First-principles data

compound	space group	case	method	remark	result	experiment
vacancy-ordered double perovskite Cs2SnCl6	Fm-3m	(111) surface, 12.4 Å film	PBEsol+D3(BJ)	doubtful: it includes the strain energy of another functional's geometry	surface energy per unit area 0.18 J m-2	-
B2 AlNi	-	-	r2SCAN	-	N(E) within ~0.4 eV of E<sub>F</sub> 0.434 states/eV per atom	-
4H-SiC	P63mc	(10-10) surface, 5.3 Å film, hydrogen-capped	HSE03	-	calculated energy gap 3.97 eV	bulk SiC (4H, P63mc): band gap 3.23 eV (indirect)
AgCrS2	R3m	neutral Ag vacancy, under -2% of biaxial strain in the (0001) plane, 28-atom cell	PBE+U	doubtful: the moment doesn't fit the electron count, so bands are partly filled on this k-mesh	total magnetic moment per cell 20.15 μB; maximum spin magnetic moment on a single atom 3.189 μB	-
B<sub>2</sub>NP	P3m1	(11-20)-oriented surface, 7.2-Å-thick slab	HSE06@PBE	-	ionization potential 5.23 eV	-
C15 Co<sub>2</sub>Ti	Fd-3m	neutral Ti monovacancy, 24-atom supercell	PBE	-	N(E) within ~0.4 eV of E<sub>F</sub> 1.395 states/eV per atom	-
AlGaMg<sub>3</sub>O<sub>6</sub>	R3m	-	r²SCAN+D3(BJ)	-	calculated maximum bandgap in the neighbourhood of the Fermi energy 3.784 eV; calculated energy gap between occupied and unoccupied states 3.784 eV	-
ordered Ta<sub>0.25</sub>Nb<sub>0.75</sub>N	Pmm2	neutral C at an interstitial site, vs. pure elements, 32 atoms/cell	PBEsol	doubtful: it includes the strain energy of another functional's geometry	defect formation enthalpy ΔH<sub>f</sub> 5.78 eV	-
Bi2Sb2STe5	Cm	-	PBE0	-	calculated maximum bandgap in the neighbourhood of the Fermi energy 1.285 eV; calculated energy gap between occupied and unoccupied states 1.285 eV	-
elpasolite Cs<sub>2</sub>F<sub>6</sub>NaY	-	neutral Cs monovacancy, 30-atom supercell	LDA	-	calculated maximum bandgap in the neighbourhood of the Fermi energy 6.665 eV; calculated energy gap between occupied and unoccupied states 0.000 eV	-
Hg<sub>2</sub>Si<sub>2</sub>Sr	Imm2	ε<sub>biaxial</sub> = -1.2%, strain plane (001) in the ordered-cell basis	PBEsol	-	N(E) within ~0.4 eV of E<sub>F</sub> 0.294 states/eV per atom	-
C	Fd-3m	-	PBE	-	calculated maximum bandgap in the neighbourhood of the Fermi energy 4.122 eV; calculated energy gap between occupied and unoccupied states 4.122 eV	band gap 5.45 eV (diamond, undoped)